[rev-vdW-DF2] the reaction Mo(CH2CHCH2)Cp(CO)2* → Mo(CH2CHCH2)(CO)2* + (Cp)* on Mo(321) precovered with 10.8 H per nm², 1.67 nm² cell (remark: this method missed its lab check on clean surfaces' barriers; an adsorbate's ring lies on the surface, and has nearly left its metal; the barrier may be too high, as the path starts above the reactants' lowest state): activation energy from the adsorbed reactant = 0.44 eV
[optB88-vdW//rev-vdW-DF2] reaction CH3OH* → CH3* + OH* on Ru(0001) precovered with 1.9 (MeCp) per nm², slab cell with a surface area of 1.59 nm² (remark: the same calculation in rev-vdW-DF2 missed its lab check on clean surfaces' barriers): activation energy from the adsorbed reactant = 1.41 eV, reverse reaction barrier with respect to separately adsorbed products = 2.28 eV, apparent activation energy relative to the gas-phase reactant = 0.77 eV
[RPBE//rev-vdW-DF2] SiH₃Cl* → SiH₃* + Cl* step on Si-terminated NiSi₂(111) at a CH₂CHCH₂ precoverage of 5.2 nm⁻², slab cell with a surface area of 1.15 nm² (remark: the surface itself rearranges; the layer has a lower arrangement that the search missed; the layer rearranges into a higher form than its reference, and a lower one may exist; the search may have missed a lower arrangement of the layer; only an estimate, as no saddle converged; the reactant is unbound in this method, so this means little): activation energy from the adsorbed reactant = 3.10 eV
[r2SCAN+rVV10//rev-vdW-DF2] formation of cyclo[CCCHCHCCHCHCH]* and H* from cyclo[CCCH₂CHCCHCHCH]* on the Rh(100) facet (remark: the same calculation in rev-vdW-DF2 missed its lab check): activation energy from the adsorbed reactant = 0.99 eV
[optB88-vdW//rev-vdW-DF2] Zr(C₂H₄)F₃* → ZrF₃* + C₂H₄* step on Al-terminated D0₂₃ ZrAl₃(110) (remark: the same calculation in rev-vdW-DF2 missed its lab check; the saddle has no imaginary mode on a rigid slab): activation energy from the adsorbed reactant = 1.18 eV
[rev-vdW-DF2] reaction SiCl₃OC(CH₃)(CHC(CH₃)(O))* → SiCl₂OC(CH₃)(CHC(CH₃)(O))* + Cl* at the Ni/Si-terminated NiSi(010) surface, with lattice constants b < a < c (remark: this method missed its lab check; a lower, chelated state may have been missed): activation energy from the adsorbed reactant = 0.65 eV
[RPBE//rev-vdW-DF2] dissociation of adsorbed CH₃CH₂CHC into adsorbed CH₃CHCHC and H on the Al/Ru-terminated RuAl(110) surface: activation energy from the adsorbed reactant = 0.80 eV
[optB88-vdW//rev-vdW-DF2] reaction Ru(cyclo[CCHCHCHCH])* → Ru* + cyclo[CCHCHCHCH]* on Ru/Si-terminated CsCl-type RuSi(110) precovered with 14.4 Si per nm², slab cell with a surface area of 0.97 nm² (remark: the same calculation in rev-vdW-DF2 missed its lab check on clean surfaces' barriers; the surface itself rearranges; the layer rearranges into a higher form than its reference, and a lower one may exist; an adsorbed state may be short-lived; only an estimate, as no saddle converged): activation energy from the adsorbed reactant = 1.93 eV
[rev-vdW-DF2] CH₃OH* → CH₂OH* + H* on Ir(211) precovered with 1.8 CH₂CHCH₂/nm², slab cell with a surface area of 1.09 nm² (remark: this method missed its lab check on clean surfaces' barriers): activation energy from the adsorbed reactant = 0.51 eV, reverse reaction barrier with respect to separately adsorbed products = 1.29 eV, transition-state destabilisation relative to the clean surface, both energies referenced to the gas (positive = less stable) = 0.22 eV
[rev-vdW-DF2] SiI₂CH₃* → SiICH₃* + I* step on ZrSi₂(021) with Si termination and axes c < a < b (remark: this method missed its lab check): activation energy from the adsorbed reactant = 0.26 eV
[RPBE//rev-vdW-DF2] the reaction SiH2I2* → SiH2I* + I* on Ni-terminated δ-Ni2Si(100) (axes b < a < c) precovered with 5.7 CO per nm², 1.05 nm² cell (remark: the layer rearranges into a higher form than its reference, and a lower one may exist; it may split as it lands): activation energy from the adsorbed reactant = 0.63 eV
[RPBE//rev-vdW-DF2] the reaction Hf(N(CH3)2)4(NH3)* → Hf(N(CH3)2)4(NH2)* + H* on Hf/N-terminated HfN(100) (remark: further bonds break past the saddle): activation energy from the adsorbed reactant = 1.66 eV
[RPBE//rev-vdW-DF2] dissociation of adsorbed CoH(PF₃) into adsorbed Co(PF₃) and H on the Co/Si-terminated CoSi₂(110) surface: activation energy from the adsorbed reactant = 0.05 eV
[rev-vdW-DF2] the reaction CHC* → CH* + C* on Al/Cu-terminated η2-CuAl(001) (axes b < c < a) (remark: this method missed its lab check; the surface itself rearranges): activation energy from the adsorbed reactant = 1.75 eV
[r2SCAN+rVV10//rev-vdW-DF2] reaction Ti(CH3)2Cp2* → Ti(cyclo[CCHCHCHCH])(CH3)2(Cp)* + H* on Si-terminated C54-TiSi2(111) precovered with 2.8 (Cp) per nm², slab cell with a surface area of 1.82 nm² (remark: the same calculation in rev-vdW-DF2 missed its lab check on clean surfaces' barriers; the surface itself rearranges): activation energy from the adsorbed reactant = 1.67 eV, apparent activation energy relative to the gas-phase reactant = 0.82 eV, transition-state destabilisation relative to the clean surface, both energies referenced to the gas (positive = less stable) = 0.43 eV
[rev-vdW-DF2] reaction Cu(hfac)(cod)* → Cu(cyclo[CCH2CH2CHCHCH2CH2CH])(hfac)* + H* on Al-terminated θ-CuAl2(001), cod: 1,5-cyclooctadiene, hfac: hexafluoroacetylacetonate (remark: this method missed its lab check; a bond is so stretched that an adsorbate may be little more than its pieces; a lower path, on which other bonds change too, may exist; it probably has a faster way to split): activation energy from the adsorbed reactant = 1.46 eV
[RPBE//rev-vdW-DF2] the reaction Al(iPr-amd)* → Al* + iPr-amd* on Al-terminated Ni2Al3(10-11), iPr-amd: N,N'-diisopropylacetamidinate (remark: DFT didn't follow the whole path): activation energy from the adsorbed reactant = 0.60 eV
[r2SCAN+rVV10//rev-vdW-DF2] TaF₅* → TaF₄* + F* step on Al-terminated Al₃Ta(110) at a C₂H₅ precoverage of 2.9 nm⁻², slab cell with a surface area of 1.4 nm² (remark: the same calculation in rev-vdW-DF2 missed its lab check on clean surfaces' barriers): activation energy from the adsorbed reactant = 0.10 eV, reverse reaction barrier with respect to separately adsorbed products = 0.12 eV, apparent activation energy relative to the gas-phase reactant = -2.38 eV, transition-state destabilisation relative to the clean surface, both energies referenced to the gas (positive = less stable) = 0.04 eV
[optB88-vdW//rev-vdW-DF2] reaction Co(acac)3* → Co(CH3C(O)CHC(CH2)O)(acac)2* + H* on Co/Si-terminated CoSi(100) precovered with 10.2 H per nm², 1.56 nm² cell, acac: acetylacetonate (remark: the same calculation in rev-vdW-DF2 missed its lab check on clean surfaces' barriers): activation energy from the adsorbed reactant = 1.31 eV, apparent activation energy relative to the gas-phase reactant = 0.38 eV
[optB88-vdW//rev-vdW-DF2] surface reaction CH₂OH* → CH₂* + OH* on tetragonal MoSi₂(110) (Mo/Si termination) (remark: the same calculation in rev-vdW-DF2 missed its lab check): activation energy from the adsorbed reactant = 0.43 eV
[optB88-vdW//rev-vdW-DF2] the reaction HfCpCl3* → Hf(cyclo[CCHCHCHCH])Cl3* + H* on Si-terminated HfSi(210) (axes b < c < a) (remark: the same calculation in rev-vdW-DF2 missed its lab check; the barrier may be too low, as DFT didn't follow the whole path): activation energy from the adsorbed reactant = 0.95 eV, apparent activation energy relative to the gas-phase reactant = -1.45 eV
[r2SCAN+rVV10//rev-vdW-DF2] AlH(CH₃)₂_ads → Al(CH₃)₂_ads + H_ads on aluminum-terminated NiAl(100) (remark: the same calculation in rev-vdW-DF2 missed its lab check): activation energy from the adsorbed reactant = 0.52 eV, apparent activation energy relative to the gas-phase reactant = -1.92 eV
[RPBE//rev-vdW-DF2] the reaction SiHCl3* → SiHCl2* + Cl* on Si-terminated PtSi(011) (axes b < a < c) precovered with 5.1 F per nm², 1.58 nm² cell (remark: the reactant is unbound in this method, so this means little): activation energy from the adsorbed reactant = 2.56 eV
[r2SCAN+rVV10//rev-vdW-DF2] dissociation of adsorbed Al(CH₃)₂Cl into adsorbed Al(CH₃)Cl and CH₃ on mixed Al/Sc-terminated Al₃Sc(111) precovered with 16.4 aluminum atoms per nm², slab cell with a surface area of 1.16 nm² (remark: the same calculation in rev-vdW-DF2 missed its lab check on clean surfaces' barriers; the surface itself rearranges; an adsorbed state may be short-lived; the saddle has no imaginary mode on a rigid slab): activation energy from the adsorbed reactant = 0.30 eV